First-principles data

Calculations on PtAuZn4 [C2/m] with r2SCAN meta-GGA yield a formation energy from the elements of -0.3 eV atom⁻¹.